First-principles data

- amorphous SiO2 with 1.4 free OH per nm², etch step (*O)SiF3 + HCl(g) → *OH + SiClF3(g) (HCl breaking the last Si-O back bond; once the site has reacted with 2 HF), at the Si that starts bonded to F at 1.56, F at 1.57, F at 1.58 and O at 1.59 Å, whose 1.59 Å bond breaks, 1.45 nm² cell: HSE06-D3(BJ)//r2SCAN+rVV10 (remark: one patch of a glass that a learned potential made; one site of one small amorphous model; the surface is metastable, as it has a lower form) calculated initial thin-slab band gap including surface states 7.06 eV, highest occupied level of the slab relative to the vacuum level before reaction -9.25 eV, slab conduction band minimum (CBM) including surface states, relative to vacuum, before reaction -2.19 eV, calculated thin-slab band gap including surface states after the reaction step and removal of any gaseous product 7.10 eV, E_HOMO of the reacted slab (E_vac = 0, any gas product removed) -9.24 eV, slab LUMO energy vs. vacuum after reaction, with any gas-phase product removed -2.14 eV
- tetragonal strontium titanium trioxide in I4/mcm, tetragonal, Ag_Ti defect, charge 0, spin 1/2, about C1 symmetry, nucleus: O with 1 Ti at 1.96 Å, 1 Ag at 1.99 Å and 3 Sr at 2.62 to 2.82 Å, 1.99 Å from the atom with the most spin: HSE (remark: this charge is never the stable one; some of the distortion may be the host's own) p-orbital spin population in the atom's PAW sphere 0.028 electrons
- clean MgO(100) surface, ordered monolayer of the sulfonic acid C10H5F17O3S (R-SO3H → RSO3* + H*, R = 1H,1H,2H,2H-perfluorodecyl, H* on a surface anion), 1-molecule cell, 2.84 molecules/nm²: r2SCAN+rVV10 on rev-vdW-DF2 geometries (remark: not checked against measurements) reaction energy per molecule relative to the uncoated surface and gas-phase molecules (negative = favorable) -3.08 eV
- O_i in the interfacial region of Al2O3 on Ge(001), 0.5 Å into the Ge from interface 2, the lower (001) face of Ge against Al2O3, bonded to 3 Ge at charge 0, bonded to 1 Al + 2 Ge at charge -2: HISS (remark: one site in one model; one charge is only metastable; includes a wider rearrangement of the stack; the defect moves or rebonds away from this site; not converged with the cell's size; its depth differs with its charge; the same calculation in HSE06 missed its lab check) (0/-2) charge transition level above the Ge VBM 1.21 eV, (-1/-2) charge transition level above the Ge VBM 1.33 eV
- a-InGaZnO (In:Ga:Zn = 1:2:1), O atom (bonded to 1 In and 2 Ga; 2.84 Å from the defect) at an O vacancy holding one H (charge +1; as H on metal; the missing O was bonded to 2 Ga and 1 Zn; nearest metals Ga at 1.7 Å, Zn at 2.2 Å, Ga at 2.9 Å, Ga at 3.0 Å and Zn at 3.3 Å): HSE06 on r2SCAN geometries (remark: such values missed their lab check; a learned potential made the glass; includes a lasting rearrangement of the glass) electric quadrupole coupling constant C_Q of the O-17 nucleus 6.23 MHz
- N on O's site near the interface of Al2O3 on GaN(0001), 0.8 Å into the amorphous Al2O3 from interface 1, the Ga face, (0001), of GaN against Al2O3, at a site bonded to 2 Al + 1 Ga: HSE (remark: one site in one model; this method missed its lab check) Et − Ev (+1/0), GaN 1.01 eV, (+1/0) charge transition level below the CBM of GaN 2.20 eV, thermodynamic charge-state transition energy (+1/0) measured from the valence band top of amorphous Al2O3 1.52 eV, (+1/0) charge transition level below the CBM of amorphous Al2O3 3.92 eV, Et − Ev (0/-1), GaN 1.30 eV, (0/-1) charge transition level below the CBM of GaN 1.91 eV
- MgZn3Se4 in P-43m, cubic, Sr_Mg defect, alloy with an ordered atomic arrangement: HSE (remark: a charge may not be stable; a further charge may be stable) highest stable charge q 2 e, lowest stable charge state 0.00 e
- Ru(0001), with a full layer of H in fcc hollows, C atom (in C8H22N2Si; bonded to 3 H and C; C-C 1.53 Å) of reacted SiH2(NHtBu)2 (turned into C8H23N2Si (with H from the slab, on Ru)), coverage 0.63 per nm²: r2SCAN ΔSCF on r2SCAN+rVV10 geometries (remark: not checked against measurements; other products may be lower; the hole is probably overscreened in this small cell) core-level C 1s binding-energy shift (relative to C bonded to 3 H and C in gaseous SiH2(NHtBu)2, after adding the adsorbate-free surface's work function) -0.45 eV, final-state (screening) part of the C 1s shift (relative to C bonded to 3 H and C in gaseous SiH2(NHtBu)2, after adding the adsorbate-free surface's work function) -1.63 eV
- amorphous ternary oxide containing indium and gallium in a mole ratio of 1 to 1, Ga atom (bonded to 4 O; 3.07 Å from the defect) at interstitial H (charge -1; as H on metal; nearest metals Ga at 1.5 Å, In at 2.0 Å, In at 2.8 Å, Ga at 3.1 Å and In at 3.5 Å): HSE06 on r2SCAN geometries (remark: such values missed their lab check; a learned potential made the glass; usually not the lowest form at this charge) ⁷¹Ga quadrupole coupling constant (C_Q) 15.2 MHz
- bare rutile SnO2(110) slab, etch step CCl4(g) → CCl3 (near the surface, with no covalent bond to it) + Cl (on 1 Sn), where the CCl3 is held as a cation (CCl4 breaking its C-Cl bond), in-plane cell area of 1.29 nm²: r2SCAN+rVV10 (remark: not checked against measurements; sensitive to the slab's thickness) ΔE_ads prior to reaction (< 0 when bound) -0.96 eV
- c-elemental silicon, Sn_Si-Co_i pair, charge +1, spin 1, about C2v symmetry, nucleus: Si with 4 Si at 2.36 to 2.39 Å and 1 Co at 2.70 Å, 2.7 Å from the atom with the most spin: HSE Voronoi spin population of the atom -0.012 electrons, s-orbital spin population in the atom's PAW sphere 0.001 electrons, p-orbital spin population in the atom's PAW sphere -0.008 electrons, d-projected spin magnetization within the atom's PAW sphere 0.002 electrons
- CH3/F-covered γ-TiAl(110) (Al-terminated, 17.5 F/nm²), A = 1.37 nm²: rev-vdW-DF2 (remark: the surface itself rearranges; the layer rearranges into a lower form than its reference; the layer has a lower arrangement that the search missed; the search may have missed a lower arrangement of the layer; may include a further rebuilding of the surface) total net Bader charge summed over the adsorbate atoms -0.68 e, work function shift upon adsorption 0.01 eV, highest harmonic wavenumber of the adsorbate 3031 cm^-1
- O interstitial near the amorphous HfO2/monolayer MoS2 interface, 3.7 Å deep in the a-HfO2 layer measured from interface 2, with bonds to 1 Hf and 1 O when charged +1, and to 3 Hf when charged -2: r2SCAN+rVV10 (remark: one site in one model; the defect moves or rebonds away from this site; not converged with the cell's size; its depth differs with its charge; the same calculation in HSE06 missed its lab check) effective correlation energy U for defect charge q = 0 2.04 eV, effective correlation energy U for defect charge q = -1 -0.97 eV
- amorphous In-Ga-Zn oxide (In:Ga:Zn = 1:1:4), Zn atom (bonded to 4 O at 1.93 to 2.08 Å), defect-free, quenched sample 5: r²SCAN (remark: such values missed their lab check; a learned potential made the glass) C_Q(⁶⁷Zn) -17.0 MHz, quadrupolar asymmetry parameter ηQ 0.59
- CdSe (cadmium(II) selenide) in F-43m, cubic, under (111)[11-2] shear, all other stress components relaxed: r²SCAN separation of the cadmium–selenium neighbours most extended by the load when sheared to 38.5% strain 2.703 angstrom, separation of the cadmium–selenium neighbours most extended by the load when sheared to 42% strain 2.713 angstrom, separation of the cadmium–selenium neighbours most extended by the load when sheared to 45.5% strain 2.724 angstrom, separation of the cadmium–selenium neighbours most extended by the load when sheared to 47.2% strain 2.730 angstrom, separation of the cadmium–selenium neighbours most extended by the load when sheared to 49% strain 2.736 angstrom
- the gas-phase dissociation Zr(NHMe)(NMe2)3⁺ → Zr(NMe2)3 + NHMe⁺ (rearranged): ωB97M-V//ωB97X-D3(BJ) (remark: not checked against measurements) dissociation energy at 0 K 3.14 eV